Computed values

At the optB88-vdW//rev-vdW-DF2 level, the reaction Si3H8* → SiH3SiH2* + SiH3* on Ni-terminated δ-Ni2Si(100) (axes b < a < c) precovered with 2.9 PF3 per nm² (surface cell area 1.05 nm²) (remark: not checked against measurements; the layer rearranges into a higher form than its reference, and a lower one may exist; an adsorbate has partly split; it may split as it lands) shows a reaction energy (each species adsorbed separately) of -1.01 eV.

At the ωB97X-D3(BJ) level, the gas-phase reaction of Al(N(CH3)2)3 with PH3 to form Al(N(CH3)2)2(PH2) and HN(CH3)2 shows a Al-P distance (new bond in the first product) of 2.32 Å, a Al-P Mayer bond order (new bond in the first product) of 1.08, a Hirshfeld charge on the Al in the first product of 0.50 e, a H-N distance (new bond in the second product) of 1.01 Å and a H-N Mayer bond order (new bond in the second product) of 0.98.

According to rev-vdW-DF2, adsorbed O2 on Ru(10-15) (cyclopentadienyl precoverage 1.8 nm⁻²) (surface cell area 1.69 nm²) (remark: the program warned about an electronic state; an adsorbed state may be short-lived; only a state on top of the layer, and a chemisorbed one may have been missed; it may split as it lands) has a O-O bond length within the adsorbate of 1.24 Å.

According to HSE, interstitial Ru in 4H-SiC (P63mc) (net spin 1 μB at charge +1 and 0 μB at charge 0, in a metastable form at charge +1) (remark: one charge is never the lowest (negative U)) has a mass-weighted displacement ΔQ between the charge states (+1/0) of 1.11 amu^½ Å and a largest displacement of an atom between the charge states (+1/0) of 0.08 Å.

According to ωB97X-D3(BJ), the reactant complex of the gas-phase protolysis Ni(tmeda)Cl2 + H2O2 → Ni(tmeda)(OOH)Cl + HCl (triplet; tmeda: tetramethylethylenediamine) has a H-Cl distance (bond that the reaction forms) of 2.13 Å and a H-Cl Mayer bond order (bond that the reaction forms) of 0.12.

At the r2SCAN-D4//ωB97X-D3(BJ) level, the abstraction reaction Nb(CH3)3Cl2 + CH3 → Nb(CH2)(CH3)2Cl2 + CH4 in the gas phase (remark: the same calculation in ωB97M-V missed its lab check on transition metals' reaction enthalpies; a species has a lower, rearranged form) shows a reaction enthalpy at 298 K of -34.2 kJ/mol.

At the optB88-vdW//rev-vdW-DF2 level, the reaction AlCl3* → AlCl2* + Cl* on Ni(111) (remark: this method puts whole depositions too far uphill) shows a reaction energy (each species adsorbed separately) of -0.19 eV.

At the LAK on r2SCAN geometries level, Ce-doped Zn2SnO4 (P4122), 12.5% Ce_Zn, 3.1×10²¹ cm⁻³ (neutral dopant in a periodic supercell, site coordinated by 4 O, undoped r2SCAN lattice parameters, without SOC) (remark: not checked against measurements) shows a shift on doping of the fourth-lowest level into which the valence band edge splits (majority spin) of -0.047 eV, a spectral weight of the fourth-lowest level into which the valence band edge splits (majority spin) of 11 %, a shift on doping of the fifth-lowest level into which the valence band edge splits (majority spin) of 0.017 eV and a spectral weight of the fifth-lowest level into which the valence band edge splits (majority spin) of 40 %.